Computed values

scandium ruthenium germanide (ScRu2Ge) (space group Fm-3m) was studied in DFT (r2SCAN), where its bulk modulus equals 200 GPa. magnesium aluminum oxide (Mg5Al16O3) (space group I4/mmm) was studied in DFT (PBEsol), where its bulk modulus equals 79 GPa. Within DFT (PBEsol), zirconium niobium germanide (ZrNbGe) (space group I4/mmm) is found to have a bulk modulus of 157 GPa. Pb3BiTe2 (space group P-3m1) was studied in r2SCAN+rVV10, where its bulk modulus equals 44 GPa. Within DFT (r2SCAN), tantalum vanadium nitride (TaVN2) (space group P-6m2) is found to have a bulk modulus of 347 GPa. Within DFT (r2SCAN), yttrium zirconium nitride (Y2Zr2N3) (space group C2/m) is found to have a bulk modulus of 159 GPa. thorium ruthenium carbide (ThRu3C) (space group Pm-3m) was studied in r2SCAN+rVV10, where its bulk modulus equals 242 GPa. HfNbRe2 intermetallic (space group Fm-3m) was studied in r2SCAN+rVV10, where its bulk modulus equals 254 GPa.